Simulation summary

| Formula | Symmetry | System | Method | Remark | Result |
|---|---|---|---|---|---|
| cubic HfIr₂Zn | Fm3̄m, #225 | - | PBEsol | - | volume 15.2 Å³ per atom |
| orthorhombic S₄SbSc₈Ta | Amm2, #38 | - | PBEsol | - | calculated band gap 0.00 eV |
| La5Si3O | P63/mcm | N substituting for O, 1 in 4 | r2SCAN | - | density of states within about 0.4 eV of the Fermi level 0.489 states/eV per atom |
| KPtO6I | P312 | (11-20) surface, 7.8 Å film | HSE06 | - | calculated smallest direct gap 2.146 eV |
| monoclinic Cd₄MgS₃SeTe | Pm, #6 | - | r2SCAN | - | volume 27.5 Å³ per atom |
| rhombohedral Hf₂N₄TiZr | R3̄m, #166 | - | PBEsol | without LO-TO splitting | top optical phonon 549 cm⁻¹ |
| triclinic AsMnS₂Se₂ | P1̄, #2 | - | HSE06 | - | net moment 0.39 μB per atom |
| monoclinic Pt₂S₃Se₅Ti₂ | Pm, #6 | Cl dopant on a S site (site 3 of 3), 8.33% Cl doping | rVV10 | - | density of states within about 0.4 eV of the Fermi level 0.397 states/eV per atom |
| Li₂Na₂PbSb₂ | - | (10-11) film, ~8 Å thick, indexed on the ordered crystal's axes, outermost Li replaced by Cu | PBEsol | - | calculated smallest direct gap 0.607 eV |
| monoclinic InSb₃Se₆(0 1 0) surface | P2₁/m, #11 | slab thickness = 8.2 Å | HSE06 | - | calculated band gap 1.66 eV |
| PtNi5Al6 | Pmmm | neutral Pt-on-Al antisite (next to 6 Al, 6 Ni and 2 Pt), 24-atom cell, from the pure elements | PBEsol | - | defect formation energy 0.73 eV |
| tetragonal ordered GaP₀.₂₅As₀.₇₅ | P4̄m2, #115 | neutral vacant P site, 32-atom cell, chemical potentials of the pure elements | r2SCAN | - | defect formation energy 3.58 eV |